DFT results

Calculations on a C atom (bonded to H and 2 C; one of 2 alike) of intact adsorbed Pt(MeCp)Me3 on bare Si(100), with buckled dimers (p(2×2)) (coverage 0.85 per nm²) with r2SCAN ΔSCF on r2SCAN+rVV10 geometries (remark: not checked against measurements; partly dissociated, with a bond stretched by over 18%; at best metastable, as a reacted form is lower) yield an initial-state part of the C 1s shift (relative to C bonded to H, 2 C and Pt in gaseous Pt(MeCp)Me3, 1.42, 1.43 and 2.33 Å from its heavy neighbours) of 0.60 eV.
With HSE06 ΔSCF on r2SCAN geometries, we obtain for O on N's site next to interstitial H in wurtzite AlN in P63mc (charge 0, atom: O with 4 Al at 1.86 to 2.02 Å, part of the defect) (remark: such values missed their lab check) an O 1s XPS chemical shift vs. O on the N site (q = +1) of -1.05 eV.
Calculations on the (10-10) 180° domain wall in wurtzite ZnS (IDB* in the zigzag configuration) with RPA@r2SCAN on r2SCAN+rVV10 geometries (remark: not checked against measurements; in a short cell, with convergence untested) yield a domain-wall energy of 169 mJ/m² and a Peierls barrier of the domain wall per unit area of 244.0 mJ/m².
Calculations on the gas-phase dissociative ionization e⁻ + GaHEt → GaEt + H⁺ + 2 e⁻ with B2GP-PLYP-D3(BJ)//ωB97X-D3(BJ) (remark: not checked against measurements) yield a minimum energy thermochemically required for the reaction at 0 K of 15.17 eV.